Task: estimate the PET-MAD-S 1.6 (machine-learned potential) result for FeSi-type ruthenium monosilicide [P2_13, no. 198] (-2% biaxial strain parallel to (111)) (remark: without LO-TO splitting).
Answer: ω_max(Γ) 423 cm^-1

Task: estimate the LDA result for Ti3InN [Pm-3m] (-2% biaxial strain in the (001) plane) (remark: without LO-TO splitting).
Answer: ω_max(Γ) 676 cm^-1

Task: estimate the PBEsol result for CaAuCu [Imm2] (remark: without LO-TO splitting).
Answer: ω_max(Γ) 208 cm^-1

Task: estimate the PET-OMat-S (machine-learned potential) result for BaCaZnP2 [Cmc21] (remark: without LO-TO splitting).
Answer: ω_max(Γ) 276 cm^-1